Q: What does transition-state theory on HSE06-D3(BJ)//r2SCAN+rVV10 give for the reaction MoOCl4 → MoOCl3* + Cl* on amino-functionalized HfO2(001) (monoclinic phase, μ-NH2 coverage 3.8/nm², μ-OH coverage 3.8/nm²) (1.06 nm² cell, gas at 10 Pa) (remark: r2SCAN+rVV10 missed its lab check on sticking probabilities; the product can fall back, so it assumes a further step that takes 1 s; the saddle may be that of another motion; the slab has a lower form)?
A: The log₁₀ of the net reaction rate per surface site (s⁻¹) at 150 °C, side reactions ignored is 3.9, the log₁₀ of the net reaction rate per surface site (s⁻¹) at 250 °C, side reactions ignored is 2.9, the log₁₀ of the net reaction rate per surface site (s⁻¹) at 350 °C, side reactions ignored is 0.4 and the log₁₀ of the net reaction rate per surface site (s⁻¹) at 450 °C, side reactions ignored is -1.6.

Q: What does transition-state theory on r2SCAN+rVV10 give for MoCl5 adsorbed on a full inhibitor layer of butanoic acid (bound by nPrCOOH → C4H7O2* + ½ H2; 5.6 per nm²) on clean (100) surface of TiN (1.78 nm² cell, gas at 10 Pa) (remark: not checked against measurements; each molecule is taken to wait as the bound ion; the adsorbed precursor is ionized, so this holds only at about one per cell; with estimated vibrations)?
A: The lg θeq for molecular adsorption at 400 °C, with no reactions considered is -0.4.

Task: estimate the r2SCAN+rVV10 result for H2 adsorbed on methylated amorphous SiO2 (a model of SiOCH), with 2.8 Si-CH3 and 1.4 OH per nm², carrying the product of O-H* + Ru(dmpd)2 → O-Ru(dmpd)* + Hdmpd (1.45 nm² cell) (remark: not checked against measurements; one patch of a glass that a learned potential made; the precursor's own reaction is doubtful; the slab may have a lower form).
Answer: energy change on adsorption of the intact molecule (negative if bound) -0.54 eV

Q: What does optB88-vdW//r2SCAN+rVV10 give for the reaction HfCp(NMe2)3 → C11H22HfN3* + H* (by C-H scission; HfCp(NMe2)3 = (cyclopentadienyl)tris(dimethylamido)hafnium) at a full inhibitor layer of butanethiol (bound by BuSH → C4H9S* + ½ H2; 6.1 per nm²), less one molecule per cell, on clean (110) facet of W (1.48 nm² cell) (remark: not checked against measurements; from a constrained structure, not a true saddle; the reference layer relaxed to a lower form)?
A: The energy of the transition state with respect to the separated reactants is 4.50 eV, the activation barrier from the adsorbed state is 5.34 eV and the TS energy on the inhibited surface relative to that on the uninhibited surface, each at its best site is 7.03 eV.